Computed values

Formula & Space group & System & Theory & Remark & Result \\
\hline
hydroxylated wz-ZnO(10-10) (surface densities in nm⁻²: terminal OH 3.0, bridging OH 3.0, H2O 3.0) & - & band of the O-H stretch of hydrogen-bonded OH bonded to three Zn (4 modes per cell), simulation cell of 1.3 nm² & DFT-PBEsol & not checked against measurements & IR band intensity per simulation cell (electric field along the surface normal) 260 km/mol \\
TiBr4···(CH3)3CNH2 reactant complex on the gas-phase protonolysis pathway to Ti((CH3)3CNH)Br3 + HBr & - & singlet spin state & ωB97M-V//ωB97X-D3(BJ) & not checked against measurements & enthalpy relative to the separated reactants at 298 K -62.3 kJ/mol \\
a-Al2O3 (7.2 OH/nm²) & - & tricarbonyl(cycloheptatriene)molybdenum adsorbed on a full inhibitor layer of (dimethylamino)trimethylsilane (bound by SiMe3(NMe2) + H* → SiC3H9* + C2H7N; 2.7 per nm²), supercell area of 1.11 nm² & optB88-vdW//r²SCAN+rVV10 & not checked against measurements; one patch of a glass that a learned potential made; the slab has a lower form & adsorption energy of the intact molecule, negative when bound -1.02 eV \\
Mg3Ni2Ga & Fd-3m & r2SCAN-relaxed structure & PBEsol + Boltzmann transport with a constant mean free path & the same calculation in r2SCAN missed its lab check & Hall carrier concentration nH at 295 K (from the magnitude of the mean RH) 5.78 ×10²² cm⁻³; Hall mobility at 295 K normalized to a 1 nm mean free path 0.710 cm2/V·s \\
an O vacancy near the interface of SiO2 on the polar faces of GaN & - & 2.5 Å into the amorphous SiO2 from interface 1, the Ga face, (0001), of GaN against SiO2, at a site bonded to 2 Si & DFT-HSE06 & one site in one model; a lower state of another sort isn't counted; the defect moves or rebonds away from this site; a charge may be bound only by the small cell; this method missed its lab check & effective U for charge state +1 -1.69 eV \\
Zr3Cu4Ge2 & P-62m & r2SCAN-relaxed structure & r²SCAN + SOC & - & G/A (ballistic) across (0001) 0.204 ×10¹⁵ S/m²; G/A (ballistic) across (10-10) 0.220 ×10¹⁵ S/m²; G/A (ballistic) across (11-20) 0.219 ×10¹⁵ S/m²; G/A (ballistic) across (10-11) 0.226 ×10¹⁵ S/m² \\
amorphous indium gallium zinc oxide with an atomic ratio of In:Ga:Zn = 1:1:2 & - & Zn atom (bonded to 4 O at 1.90 to 2.14 Å), defect-free, melt-quenched sample 6 & r²SCAN with semicore states & such values missed their lab check; a learned potential made the glass & ⁶⁷Zn quadrupole coupling C_Q (eQV_zz/h) 36.6 MHz \\
a-HfO2 (6.7 OH/nm²) & - & (cyclopentadienyl)tris(dimethylamido)hafnium adsorbed, 1.19 nm² slab cell, gas phase at 10 Pa & transition-state theory on optB88-vdW//r²SCAN+rVV10 & not checked against measurements; includes a rearrangement of the surface; one patch of a glass that a learned potential made & log10 of the equilibrium site occupancy (fraction of sites) by the intact molecule at 250 °C, neglecting reactions -3.5 \\
fcc Rh(111) / Mo-terminated A15 Mo3Si(001) junction & - & bottom layer named first, 15:4 surface-cell coincidence, residual strain ≤ 1.4%, close-packed rows at 14° to those of the preceding crystal & RPBE & the same calculation in r2SCAN missed its lab check; an idealized interface & interfacial work of adhesion, Mo3Si overlayer on Rh 4.35 J m⁻² \\
gas-phase reaction Si(CH3)3(OH) → Si(CH3)2(O) + CH4 & - & - & RPBE//PBE0-D3(BJ) & not checked against measurements & enthalpy of reaction at 298 K 118.0 kJ/mol \\
gas-phase conversion of Rh(CH2CHCH2)(CO)2 to Rh(HCOO)(CO)2 via protonolysis by HCOOH with release of CH3CHCH2 & - & - & transition-state theory with Eckart tunneling on PBE0-D3(BJ)//ωB97X-D3(BJ) & the same calculation in ωB97M-V missed its lab check on rates; part of the path wasn't followed, so the barrier may be higher & log10(k∞/cm³ molecule⁻¹ s⁻¹) at 100 °C -22.4; log10(k∞/cm³ molecule⁻¹ s⁻¹) at 200 °C -21.0; log10(k∞/cm³ molecule⁻¹ s⁻¹) at 300 °C -19.9; log10(k∞/cm³ molecule⁻¹ s⁻¹) at 400 °C -19.1 \\
low-density a-InGaZnO4 (ρ = 4.75 g/cm³) & - & O atom (neighbours Ga at 1.83 Å (which has 4 O), Zn at 2.03 Å (4 O), In at 2.17 Å (5 O)), defect-free, melt-quenched sample 7 & LAK ΔSCF on r²SCAN geometries & not checked against measurements; a learned potential made the glass & ΔBE(O 1s) relative to the O mean in the defect-free film 0.07 eV \\
initially bare α-quartz SiO2(0001), closed by siloxane bridges, after adsorbing 1.4 HF per nm² & - & 1.44 nm² cell & r²SCAN+rVV10 & a rebuilt layer, which a real surface needn't reach & Ev of the slab's upper half relative to E_vac -8.57 eV; local LUMO energy in the slab's upper half (vacuum level as zero) -2.26 eV \\
ion-pair production in the gas phase (e + SnCl3(NC4H8) → SnCl2(NC4H8)⁺ + Cl⁻ + e) & - & ligand: pyrrolidino & ωB97M-V//ωB97X-D3(BJ) & not checked against measurements & reaction threshold energy from thermochemistry at 0 K 7.58 eV \\
wurtzite AlN & P63mc & interstitial H, net spin 0 μB at charge +1 and 1 μB at charge 0, in a metastable form at charge 0 & DFT-r2SCAN & one charge is never the lowest (negative U); such barriers missed their lab check, and real ones can be far lower & classical hole capture barrier at charge 0 from the configuration coordinate diagram 1.24 eV \\
bulk PdCl2 & Pnnm & etch reaction PdCl2(s) + PMe3(g) → PdCl2(PMe3)(g) & HSE06-D3(BJ)//r²SCAN+rVV10 & only r2SCAN+rVV10 has a lab check's verdict & overall reaction energy per removed atom -0.23 eV \\